Simulation summary

formula  space group  case  method  remark  result
bridgmanite (magnesium metasilicate)  Pnma  -  mBJ  -  mean electron effective mass 0.51 m_e
AlMoPt2  Pmm2  -  DFT (r2SCAN)  -  density 14.25 g/cm³; mean distance to the nearest neighbour 2.690 Å; lattice constant a 2.741 Å; lattice constant b 4.465 Å; lattice constant c 4.884 Å; mean distance from the Al site to its 12 nearest neighbours 2.765 Å
Sc6InN7  C2/m  +2.25% shear strain between [010] and [100]  DFT-PBE  -  mean distance to the nearest neighbour 2.213 Å; shortest distance from In to its first shell of neighbours 2.267 Å; longest distance from In to its first shell of neighbours 2.362 Å
Sn4C3Ge  P3m1  -1.2% biaxial strain in the (11-20) plane  rev-vdW-DF2  -  strain normal to the (11-20) plane 1.063 %
TaVN2  Pmm2  -  WC  doubtful: it includes the strain energy of another functional's geometry  formation energy -1.30 eV/atom
iron selenide  -  2D form, strained -1.6% along both in-plane axes  DFT-PBE  doubtful; without LO-TO splitting  highest zone-center phonon frequency 338 cm-1
rhombohedral Al4C3  R-3m  +1.5% biaxial strain in the (0001) plane  hybrid DFT (HSE06)  -  calculated smallest direct gap 2.870 eV
rhombohedral cadmium metastannate  R32  -1.5% (11-20) biaxial strain  DFT-PBE  -  energy relative to the unstrained cell 3.715 meV/atom; mean in-plane stress, positive in tension -2.930 GPa
Cu7MnAs4  P-42m  at 1 GPa  SevenNet-l3i5 (machine-learned potential)  -  volume 16.2 Å³/atom
monoclinic ordered Ge1.5Si1.5N4  C2  +2.4% (010) biaxial strain  PET-OMat-S (machine-learned potential)  -  energy relative to the unstrained cell 12.33 meV/atom; mean in-plane stress, positive in tension 7.605 GPa
triclinic ordered BaHf0.75Zr0.25S3  P-1  -1% uniaxial deformation along [001]  DFT-PBEsol  -  mean electron effective mass 0.28 m_e
WRu3O8  P2/m  +3% biaxial strain in the (001) plane  r2SCAN+rVV10  -  calculated band gap 0.00 eV
W2CrAlN2  P4mm  -1.5% biaxial strain in the (001) plane, other dimensions held  DFT (r2SCAN)  -  density of states within about 0.2 eV of the Fermi level 0.538 states/eV per atom
tetragonal Sb4N5  I4/m  -  DFT (LDA)  doubtful: it includes the strain energy of another functional's geometry  formation energy 0.46 eV/atom
tetragonal Ca2ZrSnO6  P4/mmm  -  DFT (LDA)  -  calculated smallest direct gap 2.782 eV
monoclinic HfNbV2O8  C2/m  collinear AFM, moments changing sign from one (110) plane to the next  DFT (LDA)  doubtful  density of states within about 0.4 eV of the Fermi level 0.637 states/eV per atom